DFT results

With N12, we obtain for tetragonal ordered Ti0.5Zr0.5NbSi (I4mm) a density of states within about 0.2 eV of the Fermi energy of 0.501 states/eV per atom.